DFT results

formula & space group & case & functional & Δz of surface H (positive away from the slab center) [Å] \\
\hline
CaB3O3(OH)5·H2O & P-1 & (010) surface, ending in H (out of O2H) over H, 2 O (out of O2H) and H & r2SCAN+rVV10 & -0.04 \\